When ZnTa2N4 [Fd-3m] is calculated with DFT-HSE06, the ΔHf is -0.9 eV/atom.
When Cd2TeSe [P-4m2] is calculated with HSEsol, the computed direct band gap is 1.26 eV, the computed band-gap energy (incl. SOC) is 1.01 eV, the calculated density is 5.80 g/cm3 and the E_hull (compound itself excluded from the hull) is 15 meV per atom.